{"compound": "isolated neutral C–K atom pair", "system": "lowest-energy state found, with respect to the isolated atoms", "method": "scalar-relativistic r2SCAN", "remark": "not checked against measurements", "two-body interaction energy at 0.1 Å separation [eV]": 8558.4, "two-body interaction energy at 0.125 Å separation [eV]": 6024.1, "two-body interaction energy at 0.15 Å separation [eV]": 4464.1, "two-body interaction energy at 0.2 Å separation [eV]": 2681.7, "two-body interaction energy at 0.25 Å separation [eV]": 1713.4, "two-body interaction energy at 0.3 Å separation [eV]": 1140.9}
{"compound": "bilayer MoS2 (0° twist, sliding from AbA BcB to AbA CaC)", "system": "anion sites in capitals, lowest plane first, at a biaxial strain of +2%", "method": "optB86b-vdW", "remark": "not checked against measurements; sensitive to the choice of valence shells", "binding energy per area between adjacent layers [meV Å⁻²]": 24.80, "sliding barrier ΔE [meV per unit cell]": 16.75, "barrier height per unit area along the sliding path [meV Å⁻²]": 1.860, "maximum interlayer shear stress [MPa]": 507}